formula & symmetry & method & remark & magnetic moment per atom [Bohr magnetons per atom] \\
\hline
In$_{2}$TeSe & P$\bar{3}$m1 & r2SCAN+rVV10 & - & 0.00 \\
SnCd$_{6}$Hg$_{4}$Se$_{12}$ & P$\bar{4}$2m & r2SCAN+rVV10 & - & 0.00 \\
Ag18Bi5PtSe18 & P1 & r2SCAN+rVV10 & - & 0.00 \\
Ga$_{3}$RuSm$_{2}$ & P6$_{3}$/mmc & DFT (r2SCAN) & 4f moments left out & 0.00 \\